Computed values

r2SCAN+D4 gives Ge$_{2}$Te$_{3}$ in R$\bar{3}$m an energy of formation of 0.00 eV per atom.